hybrid DFT (HSE06) gives rhombohedral Cs-K-Bi compound CsK₄Bi₂ [R-3m] a calculated smallest direct gap of 0.23 eV.